Calculated properties

r2SCAN with semicore states gives an O atom (bonded to 2 In, 1 Ga and 1 Zn at 1.93 to 2.28 Å) in amorphous InGaZnO4 of low density (5.24 g/cm³) (defect-free, quenched sample 4) (remark: such values missed their lab check; a learned potential made the glass) a quadrupole coupling C_Q of ¹⁷O of -1.63 MHz.